Compound; Symmetry; System; Functional; Remark; Result
A15 Nb3Si; -; Sn on the Nb site, on 1 of 24 sublattice sites; r2SCAN meta-GGA; -; substitution energy E_sub 0.57 eV
Zr2CoNiSb2; Fdd2; Pt substituting for Co, 1 in 4; HSE06 hybrid DFT; -; N(E) within ~0.4 eV of E_F 0.379 states/eV per atom
Ba2ZnO3; No. 15; Sc on the Ba site (site 2 of 2), on 1 of 8 sublattice sites; MACE-MPA-0+D3(BJ) (machine-learned potential); -; substitution energy E_sub -1.02 eV
SrCaSn2O6; No. 31; Sb on the Ca site, on 1 of 4 sublattice sites; r2SCAN meta-GGA; -; substitution energy E_sub 6.85 eV
InGa5Al2As8; No. 160; -; HSE06 hybrid DFT; -; "calculated largest energy gap near the Fermi level 1.024 eV; calculated E_LUMO − E_HOMO 1.024 eV"
Rb5H3Cl2 (100); No. 12; 6.2 Å thick film; DFT (PBEsol); -; calculated minimum direct band gap 2.603 eV
TlCoBiCl6 (11-20); No. 149; 10.0 Å thick film; HISS; -; max. atomic spin moment m_s 2.752 μB
In7GaSe7S; Pm; neutral O interstitial, 32-atom cell, from the pure elements; MACE-MPA-0+D3(BJ) (machine-learned potential); -; formation enthalpy -2.35 eV
HfGe2; Cmcm; (110) surface, 14.7 Å film; r2SCAN meta-GGA; -; "average nearest-neighbour interatomic distance 2.634 angstrom; film thickness measured between the outermost atomic centers 13.16 angstrom; shortest interatomic distance 2.549 angstrom"
Ba8Pt5; No. 38; neutral vacancy on the Ba sublattice (4-fold site), 26-site supercell, μ_Pt at the Pt-rich limit; DFT (PBEsol); -; formation enthalpy 0.64 eV
ScAuAg; -; film with its surfaces parallel to the (100) planes, ca. 9 Å thick, outermost silver exchanged for palladium; HSE06 hybrid DFT; -; N(E) within ~0.2 eV of E_F 0.572 states/eV per atom
PbCd3S4 (010); No. 8; 10.5 Å thick film; PET-OMAD-S (machine-learned potential); -; surface formation energy 0.34 J/m²
IrCoPbO6; No. 149; neutral interstitial F atom, 27-atom supercell; HSE06 hybrid DFT; doubtful: the cells may be in different spin or electronic states, so their differences needn't come from the stated change; N(E) within ~0.4 eV of E_F 0.272 states/eV per atom
Zn4RuO6; No. 167; -; SevenNet-l3i5 (machine-learned potential); -; "C44 28.85 GPa; frequency of the highest optical mode at Γ in the computed cell 685.3 cm^-1; Poisson's ratio from the Hill-averaged bulk and shear moduli 0.359; isotropic aggregate V_P 5.357 km/s; polycrystalline transverse sound velocity 2.514 km/s; θ_D^el 367.8 K"
HfTi2Si2 (101); No. 127; 6.0 Å thick film; r2SCAN meta-GGA; -; N(E) within ~0.2 eV of E_F 0.785 states/eV per atom
chalcopyrite zinc tin diarsenide; No. 122; Ni on the Zn site, on 1 of 8 sublattice sites; r²SCAN+rVV10; doubtful: the moment doesn't fit the electron count, so bands are partly filled on this k-mesh; "total spin magnetic moment of the cell 1.185 μB; max. atomic spin moment m_s 0.709 μB"
TaCu2 (11-20); No. 191; 6.3 Å thick film; vdW-DF3-opt1; -; N(E) within ~0.2 eV of E_F 0.932 states/eV per atom
Mo3GeSi5 (010); No. 44; 4.8 Å thick film; r2SCAN meta-GGA; -; surface formation energy 2.82 J/m²
dicobalt silicide (Co2Si); No. 62; -; DFT-LDA; -; "N(E) within ~0.4 eV of E_F 1.013 states/eV per atom; spin polarization near the Fermi level -3.70 %; max. atomic spin moment m_s 0.203 μB"
Nb3CN2; No. 187; neutral vacancy on the C sublattice, 48-atom supercell; r²SCAN+SOC; -; N(E) within ~0.4 eV of E_F 0.364 states/eV per atom
Ta4NbC5; -; (001) film, about 9 Å thick, with V for the outermost Ta; BEEF-vdW; -; N(E) within ~0.2 eV of E_F 0.561 states/eV per atom
Ag2ZnI4; Pmn21; -; MS-PBEl; -; "calculated largest energy gap near the Fermi level 2.433 eV; calculated E_LUMO − E_HOMO 2.433 eV"
SrMgBiI; No. 166; two-dimensional (2D) nanosheet, layer count 2; DFT-LDA; -; calculated energy band gap 1.26 eV
Na2CaPbCl6; R3; Br substituting for Cl (site 2 of 2), 1 in 18; SevenNet-0+D3(BJ) (machine-learned potential); -; substitution energy E_sub 0.36 eV